Calculated properties

Within r2SCAN meta-GGA, the Tb5Tl3(101) surface in I4/mcm (remark: perhaps lowered by a distortion) is found to have a surface energy of 1.01 J/m².

Within r2SCAN meta-GGA, strontium metavanadate (SrV2O6) in Pnma is found to have a shear modulus of 45 GPa and a Young's modulus of 116 GPa.

Zn5SeS4 in I-4 was studied in r2SCANh, where its magnetic moment equals 0.00 μB per atom.

Within Boltzmann equation in r2SCAN+U, CaV4O9 in P4/n is found to have a share of the lattice thermal conductivity that is tunnelling between modes at 300 K by the Boltzmann equation in r2SCAN+U of 5.54 % and a mean width of the phonons, as a share of their frequency, at 300 K by the Boltzmann equation in r2SCAN+U of 1.12 %.

Ta5W2 in R-3m was studied in r2SCAN meta-GGA, where its mean ε2 of the transitions between bands from 800 to 2500 nm equals 37.2, its mean absorption of a small sphere in water from 700 to 1350 nm equals 5.5 μm² per μm³ and its mean absorption of a small sphere in water from 400 to 700 nm equals 14.0 μm² per μm³.

Within r2SCAN meta-GGA, LuPdIn in P-62m is found to have a bulk modulus of 102 GPa.

the B19 MoPt(001) surface was studied in r2SCAN meta-GGA, where its surface energy equals 2.38 J/m².

Within DFT (PBEsol), Sc2ZrN3 in Immm (wavelength: 633, thickness: 10) is found to have a contrast of the reflectance between polarisations at 633 nm of 3 points, a mean absorption of a small sphere in water from 400 to 700 nm of 9.4 μm² per μm³, a mean absorption of a small sphere in water from 700 to 1350 nm of 31.5 μm² per μm³ and a mean ε2 of the transitions between bands from 800 to 2500 nm of 0.8.